DFT results

crystal; system; theory; remark; quadrupole coupling C_Q of ⁷¹Ga [MHz]; field-gradient asymmetry η
amorphous Ga2O3; "Ga atom (bonded to 5 O; 2.65 Å from the defect) at an O vacancy holding one H (charge -1; as H on metal; the missing O was bonded to 4 Ga; nearest metals Ga at 1.2 Å, Ga at 1.5 Å, Ga at 3.2 Å, Ga at 3.4 Å and Ga at 3.4 Å)"; r2SCAN meta-GGA; "such values missed their lab check; a learned potential made the glass; metals trap two of the electrons, and in HSE06 such forms are almost never as stable as charge +1"; 22.9; 0.28